Calculated properties

an optimally tuned hybrid with spin-orbit coupling run on monoclinic TaO(AsO4) (space group #15) finished: computed band gap E_g = 6.04 eV